Simulation summary

[LDA] (010) Au₄InSn₂ surface [Pbam], 10.4-Å-thick slab: WF = 4.5 eV